NbAu7 (space group Im-3m) / DFT (LDA) (remark: doubtful: the cell and its end members may not have kept one structure) / energy of mixing from Nb and Au in the Im-3m structure: 151.1 meV/atom